crystal & symmetry & system & method & remark & result \\
\hline
Pd$_{3}$S$_{8}$ & R-3 & - & r²SCAN & - & minimum S–S interatomic distance 2.00 Å; nearest-neighbour bond length d(Pd–S) 2.47 Å \\
CuAuGa2S4 & I-4 & holes & r2SCAN + spin-orbit coupling & The undoped crystal's own electrons and holes change the coefficient by 10 μV/K or more up to 10¹⁹ per cm³ at 900 K, and the second set's often at heavier doping and lower temperature too. Those values hang on the gap, and on giving electrons and holes the same relaxation time. r2SCAN usually makes a gap too narrow. HSE06 gives these bands a gap of 1.59 eV & thermopower at 600 K for a doping level of 1e+18 cm⁻³ 681 μV/K; thermopower at 600 K for a doping level of 1e+19 cm⁻³ 486 μV/K; thermopower at 600 K for a doping level of 1e+20 cm⁻³ 297 μV/K; thermopower at 600 K for a doping level of 1e+21 cm⁻³ 142 μV/K \\
In2Te3 & I41md & - & r2SCAN and r2SCAN+rVV10 & - & optical permittivity ε$_{opt}$ 6.59; phonon contribution to the static permittivity 2.71; optical refractive index 2.57; optical birefringence 0.109; optical reflectivity at photon energies below E$_{g}$ 0.193; electronic dipole polarizability 31.4 Å³ per formula unit \\
Ag$_{3}$PSe$_{4}$ & Pmn2$_{1}$ & - & r²SCAN & - & √⟨u_a²⟩ of Ag at 298 K 0.203 Å; root-mean-square displacement of silver atoms along b at 298 K 0.187 Å; rms displacement of Ag along c at 298 K 0.197 Å; √⟨u_a²⟩ of P at 298 K 0.118 Å; root-mean-square displacement of phosphorus atoms along b at 298 K 0.114 Å; rms displacement of P along c at 298 K 0.115 Å \\
Zr$_{6}$Bi$_{2}$P & P-62m & - & r²SCAN & - & ħω_max 51 meV \\
kalininite (ZnCr$_{2}$S$_{4}$) & - & - & r²SCAN & - & rms vibrational amplitude of zinc along a single axis at T = 0 K 0.044 Å; rms vibrational amplitude of chromium along a single axis at T = 0 K 0.040 Å; rms vibrational amplitude of sulfur along a single axis at T = 0 K 0.047 Å \\
SrWON$_{2}$ & P1 & - & r²SCAN & - & piezoelectric stress coefficient e$_{33}$ maximized over crystal orientation 4.94 C/m2; piezoelectric coefficient d$_{33}$ maximized over crystal orientation 33.5 pC/N; maximum piezoelectric strain constant in shear 61.9 pC/N; hydrostatic d coefficient magnitude 20.0 pC/N; maximum longitudinal g coefficient 89.5 mV m/N; maximum thickness-mode electromechanical coupling coefficient k_t² 28.8 % \\
Ba$_{2}$HoRuO$_{6}$ & Fm-3m & at 600 kelvin & r²SCAN & - & lattice heat conductivity 3.2 W m⁻¹ K⁻¹; isotopically pure κ$_{ph}$ 3.2 W m⁻¹ K⁻¹; lattice thermal conductivity of a polycrystal with 100 nm grains 2.7 W m⁻¹ K⁻¹; lattice component of thermal diffusivity 1.2 mm²/s; C$_{V}$ 2.71 MJ/(m³ K); heat-capacity-weighted anharmonic linewidth-to-frequency ratio in percent 4.2 \\
ZnAl10O16 & R3m & holes & HSE06 + spin-orbit coupling & The holes are so heavy that they may hop rather than move in bands, which the calculation assumes & thermopower at 900 K for a doping level of 1e+18 cm⁻³ 845 μV/K; thermopower at 900 K for a doping level of 1e+19 cm⁻³ 647 μV/K; thermopower at 900 K for a doping level of 1e+20 cm⁻³ 449 μV/K; thermopower at 900 K for a doping level of 1e+21 cm⁻³ 252 μV/K \\
β-Cd$_{2}$(OH)$_{3}$Cl & - & - & r²SCAN & - & frequency of the most intense IR-active phonon 3738 cm-1; integrated IR intensity (strongest peak) 483 km/mol; total infrared absorption intensity 3051 km/mol; highest polar longitudinal optical phonon frequency 3765 cm-1 \\
Rb2AgNbS4 & Fddd & at 300 K & r2SCAN+rVV10 & - & cubic anharmonic force as a percentage of the harmonic force at classical thermal displacements 20; 100 × τ$_{4ph}$⁻¹/τ$_{total}$⁻¹ for heat-carrying modes 29; percentage contribution of tunneling to thermal conductivity 31 \\
Hg$_{2}$Zn$_{2}$OF$_{6}$ & Fd-3m & - & r²SCAN & - & E above hull 0.0 meV atom⁻¹; cohesive energy E$_{c}$ 3.06 eV per atom; density 7.76 g/cm^3; heat of formation with spin-orbit effects included -1.959 eV per atom \\